formula  symmetry  system  method  remark  result
Ba2ZnF6  I4/mmm  electrons  HSE06 with spin–orbit coupling  -  thermoelectric power (TEP) at 300 K with doping of 1e+18 per cubic centimetre -420 μV K⁻¹; thermoelectric power (TEP) at 300 K with doping of 1e+19 per cubic centimetre -228 μV K⁻¹; thermoelectric power (TEP) at 300 K with doping of 1e+20 per cubic centimetre -77 μV K⁻¹
Mg2HfZrN4  P2/m, no. 10  hole-type charge carriers  r2SCAN with spin–orbit coupling  -  thermoelectric power (TEP) at 300 K with doping of 1e+18 per cubic centimetre 587 μV K⁻¹; thermoelectric power (TEP) at 300 K with doping of 1e+19 per cubic centimetre 394 μV K⁻¹; thermoelectric power (TEP) at 300 K with doping of 1e+20 per cubic centimetre 225 μV K⁻¹; thermoelectric power (TEP) at 300 K with doping of 1e+21 per cubic centimetre 81 μV K⁻¹
In7GaP8  F-43m, no. 216  hole-type charge carriers  r2SCAN with spin–orbit coupling  The undoped crystal's own electrons and holes change the coefficient by 10 μV/K or more up to 10¹⁸ per cm³ at 900 K, and the second set's often at heavier doping and lower temperature too. Those values hang on the gap, and on giving electrons and holes the same relaxation time. r2SCAN usually makes a gap too narrow. HSE06 gives these bands a gap of 1.42 eV  thermoelectric power (TEP) at 300 K with doping of 1e+18 per cubic centimetre 520 μV K⁻¹; thermoelectric power (TEP) at 300 K with doping of 1e+19 per cubic centimetre 326 μV K⁻¹; thermoelectric power (TEP) at 300 K with doping of 1e+20 per cubic centimetre 158 μV K⁻¹; thermoelectric power (TEP) at 300 K with doping of 1e+21 per cubic centimetre 48 μV K⁻¹
GaNb3O9  Pmc21  electrons  HSE06 with spin–orbit coupling  -  thermoelectric power (TEP) at 300 K with doping of 1e+18 per cubic centimetre -614 μV K⁻¹; thermoelectric power (TEP) at 300 K with doping of 1e+19 per cubic centimetre -416 μV K⁻¹; thermoelectric power (TEP) at 300 K with doping of 1e+20 per cubic centimetre -225 μV K⁻¹; thermoelectric power (TEP) at 300 K with doping of 1e+21 per cubic centimetre -79 μV K⁻¹
α-quartz-type beryllium fluoride  -  hole-type charge carriers  HSE06 with spin–orbit coupling  The holes are so heavy that they may hop rather than move in bands, which the calculation assumes  thermoelectric power (TEP) at 300 K with doping of 1e+18 per cubic centimetre 852 μV K⁻¹; thermoelectric power (TEP) at 300 K with doping of 1e+19 per cubic centimetre 654 μV K⁻¹; thermoelectric power (TEP) at 300 K with doping of 1e+20 per cubic centimetre 456 μV K⁻¹; thermoelectric power (TEP) at 300 K with doping of 1e+21 per cubic centimetre 257 μV K⁻¹
L-antimony(III) oxyfluoride  -  hole-type charge carriers  r2SCAN with spin–orbit coupling  -  thermoelectric power (TEP) at 300 K with doping of 1e+18 per cubic centimetre 543 μV K⁻¹; thermoelectric power (TEP) at 300 K with doping of 1e+19 per cubic centimetre 346 μV K⁻¹; thermoelectric power (TEP) at 300 K with doping of 1e+20 per cubic centimetre 159 μV K⁻¹; thermoelectric power (TEP) at 300 K with doping of 1e+21 per cubic centimetre 40 μV K⁻¹
smithsonite (zinc carbonate)  R-3c, no. 167  hole-type charge carriers  HSE06 with spin–orbit coupling  -  thermoelectric power (TEP) at 300 K with doping of 1e+18 per cubic centimetre 724 μV K⁻¹; thermoelectric power (TEP) at 300 K with doping of 1e+19 per cubic centimetre 526 μV K⁻¹; thermoelectric power (TEP) at 300 K with doping of 1e+20 per cubic centimetre 330 μV K⁻¹; thermoelectric power (TEP) at 300 K with doping of 1e+21 per cubic centimetre 152 μV K⁻¹
Ba2ZnSb2  Ibam, no. 72  hole-type charge carriers  r2SCAN with spin–orbit coupling  The undoped crystal's own electrons and holes change the coefficient by 10 μV/K or more up to 10¹⁹ per cm³ at 600 K and up to 10¹⁹ at 900 K, and the second set's often at heavier doping and lower temperature too. Those values hang on the gap, and on giving electrons and holes the same relaxation time. r2SCAN usually makes a gap too narrow. HSE06 gives these bands a gap of 0.58 eV  thermoelectric power (TEP) at 300 K with doping of 1e+18 per cubic centimetre 462 μV K⁻¹; thermoelectric power (TEP) at 300 K with doping of 1e+19 per cubic centimetre 270 μV K⁻¹; thermoelectric power (TEP) at 300 K with doping of 1e+20 per cubic centimetre 110 μV K⁻¹; thermoelectric power (TEP) at 300 K with doping of 1e+21 per cubic centimetre 40 μV K⁻¹
SrCaSn  Pnma, no. 62  hole-type charge carriers  HSE06 with spin–orbit coupling  -  thermoelectric power (TEP) at 300 K with doping of 1e+18 per cubic centimetre 449 μV K⁻¹; thermoelectric power (TEP) at 300 K with doping of 1e+19 per cubic centimetre 256 μV K⁻¹; thermoelectric power (TEP) at 300 K with doping of 1e+20 per cubic centimetre 101 μV K⁻¹; thermoelectric power (TEP) at 300 K with doping of 1e+21 per cubic centimetre 21 μV K⁻¹
Ga3AlP4  I-42m, no. 121  electron transport  HSE06 with spin–orbit coupling  -  thermoelectric power (TEP) at 300 K with doping of 1e+18 per cubic centimetre -516 μV K⁻¹; thermoelectric power (TEP) at 300 K with doping of 1e+19 per cubic centimetre -319 μV K⁻¹; thermoelectric power (TEP) at 300 K with doping of 1e+20 per cubic centimetre -136 μV K⁻¹; thermoelectric power (TEP) at 300 K with doping of 1e+21 per cubic centimetre -40 μV K⁻¹
double perovskite tricalcium tungstate  -  hole-type charge carriers  HSE06 with spin–orbit coupling  The holes are so heavy that they may hop rather than move in bands, which the calculation assumes  thermoelectric power (TEP) at 300 K with doping of 1e+18 per cubic centimetre 783 μV K⁻¹; thermoelectric power (TEP) at 300 K with doping of 1e+19 per cubic centimetre 585 μV K⁻¹; thermoelectric power (TEP) at 300 K with doping of 1e+20 per cubic centimetre 388 μV K⁻¹; thermoelectric power (TEP) at 300 K with doping of 1e+21 per cubic centimetre 196 μV K⁻¹
Ba3CaSb2O9  C2/c, no. 15  hole-type charge carriers  HSE06 with spin–orbit coupling  The holes are so heavy that they may hop rather than move in bands, which the calculation assumes  thermoelectric power (TEP) at 300 K with doping of 1e+18 per cubic centimetre 752 μV K⁻¹; thermoelectric power (TEP) at 300 K with doping of 1e+19 per cubic centimetre 554 μV K⁻¹; thermoelectric power (TEP) at 300 K with doping of 1e+20 per cubic centimetre 357 μV K⁻¹; thermoelectric power (TEP) at 300 K with doping of 1e+21 per cubic centimetre 168 μV K⁻¹